{"compound": "KNbO3/AgNbO3 on KTa0.5Nb0.5O3(001)", "method": "a dielectric-dependent hybrid + SOC", "valence band offset ΔE_v (positive if lower in AgNbO3) [eV]": -0.678, "calculated bandgap of KNbO3 [eV]": 2.90, "calculated bandgap of AgNbO3 [eV]": 2.24}
{"compound": "NaSbO3/PbZr0.25Ge0.75O3 heterojunction, coherently strained to (001)-oriented CaZr0.5Ge0.5O3", "method": "a dielectric-dependent hybrid + SOC", "valence band offset ΔE_v (positive if lower in PbZr0.25Ge0.75O3) [eV]": -1.64, "calculated bandgap of NaSbO3 [eV]": 3.59, "calculated bandgap of PbZr0.25Ge0.75O3 [eV]": 3.28}
{"compound": "NaNbO3/NaSbO3 on NaTa0.5Sb0.5O3(001)", "method": "a dielectric-dependent hybrid + SOC", "valence band offset ΔE_v (positive if lower in NaSbO3) [eV]": 0.691, "calculated bandgap of NaNbO3 [eV]": 3.54, "calculated bandgap of NaSbO3 [eV]": 3.66}
{"compound": "NaSbO3/AgTa0.5Nb0.5O3 heterojunction, coherently strained to (001)-oriented LSAT", "method": "a dielectric-dependent hybrid + SOC", "valence band offset ΔE_v (positive if lower in AgTa0.5Nb0.5O3) [eV]": -1.75, "calculated bandgap of NaSbO3 [eV]": 3.63, "calculated bandgap of AgTa0.5Nb0.5O3 [eV]": 2.50}
{"compound": "PbTiO3/CaZrO3 heterojunction, coherently strained to (001)-oriented PbTiO3", "method": "a dielectric-dependent hybrid + SOC", "valence band offset ΔE_v (positive if lower in CaZrO3) [eV]": 1.44, "calculated bandgap of PbTiO3 [eV]": 2.47, "calculated bandgap of CaZrO3 [eV]": 6.22}
{"compound": "AgNbO3/CaSnO3 heterojunction, coherently strained to (001)-oriented LSAT", "method": "a dielectric-dependent hybrid + SOC", "valence band offset ΔE_v (positive if lower in CaSnO3) [eV]": 1.76, "calculated bandgap of AgNbO3 [eV]": 2.04, "calculated bandgap of CaSnO3 [eV]": 5.33}
{"compound": "CaSnO3/PbTiO3 heterojunction, coherently strained to (001)-oriented LSAT", "method": "a dielectric-dependent hybrid + SOC", "valence band offset ΔE_v (positive if lower in PbTiO3) [eV]": -2.02, "calculated bandgap of CaSnO3 [eV]": 5.33, "calculated bandgap of PbTiO3 [eV]": 2.30}
{"compound": "AlGaN (37.5% Al)/InGaN (25% In) heterojunction, coherently strained to (0001)-oriented Al0.0625Ga0.9375N", "method": "HSE06 + SOC", "remark": "this method failed a lab check: barrier for holes", "valence band offset ΔE_v (positive if lower in In0.25Ga0.75N) [eV]": -0.518}
{"compound": "ZnMgSe (93.75% Zn)/InAlP (75% In) heterojunction, coherently strained to (110)-oriented In0.75Ga0.25P", "method": "HSE06 + SOC", "valence band offset ΔE_v (positive if lower in In0.75Al0.25P) [eV]": -0.366, "calculated bandgap of Zn0.9375Mg0.0625Se [eV]": 2.16, "calculated bandgap of In0.75Al0.25P [eV]": 1.96}
{"compound": "In0.0625Al0.125Ga0.8125N/AlN heterojunction, coherently strained to (0001)-oriented AlN", "method": "HSE06 + SOC", "remark": "this method failed a lab check: barrier for holes", "valence band offset ΔE_v (positive if lower in AlN) [eV]": 0.908}
{"compound": "AlGaN (18.75% Al)/In0.1875Al0.125Ga0.6875N heterojunction, coherently strained to (10−10)-oriented Al0.1875Ga0.8125N", "method": "HSE06 + SOC", "remark": "this method failed a lab check: barrier for holes", "valence band offset ΔE_v (positive if lower in In0.1875Al0.125Ga0.6875N) [eV]": -0.243}
{"compound": "β-Al0.25Ga1.75O3/β-Al1.5Ga0.5O3 on β-Al1.25Ga0.75O3(001)", "method": "a dielectric-dependent hybrid + SOC", "remark": "this method failed a lab check: barrier for holes", "valence band offset ΔE_v (positive if lower in β-Al1.5Ga0.5O3) [eV]": 0.253}
{"compound": "β-Ga2O3/β-Al1.25In0.25Ga0.5O3 heterojunction, coherently strained to (001)-oriented β-Ga2O3", "method": "a dielectric-dependent hybrid + SOC", "remark": "this method failed a lab check: barrier for holes", "valence band offset ΔE_v (positive if lower in β-Al1.25In0.25Ga0.5O3) [eV]": 0.231}
{"compound": "AlGaN (68.75% Al)/GaN heterojunction, coherently strained to (10−10)-oriented GaN", "method": "HSE06 + SOC", "remark": "this method failed a lab check: barrier for holes", "valence band offset ΔE_v (positive if lower in GaN) [eV]": -0.360}
{"compound": "In0.9375Al0.0625As0.3125P0.6875/Hg0.25Zn0.75Se0.25Te0.75 heterojunction, coherently strained to (110)-oriented InAs0.5P0.5", "method": "HSE06 + SOC", "valence band offset ΔE_v (positive if lower in Hg0.25Zn0.75Se0.25Te0.75) [eV]": -0.294, "calculated bandgap of In0.9375Al0.0625As0.3125P0.6875 [eV]": 0.995, "calculated bandgap of Hg0.25Zn0.75Se0.25Te0.75 [eV]": 1.15}
{"compound": "β-(Al0.125Ga0.875)2O3/β-(Al0.625Ga0.375)2O3 heterojunction, coherently strained to (001)-oriented β-AlIn0.25Ga0.75O3", "method": "a dielectric-dependent hybrid + SOC", "remark": "this method failed a lab check: barrier for holes", "valence band offset ΔE_v (positive if lower in β-(Al0.625Ga0.375)2O3) [eV]": 0.175}